| formula | symmetry | theory | remark | formation energy referenced to the Fm-3m phases of ScN and YN [meV/atom] |
|---|---|---|---|---|
| YScN2 | P4/mmm | HSE06 | doubtful: it includes the strain energy of another functional's geometry | 98.43 |